Calculated properties

Formula, Case, Theory, M_tot per cell [μB], Largest atomic spin magnetic moment [μB]
X1-Lu2SiO5, "Cu_Si defect, 1 in every 4 substituted", DFT (r2SCAN), 3, 1.046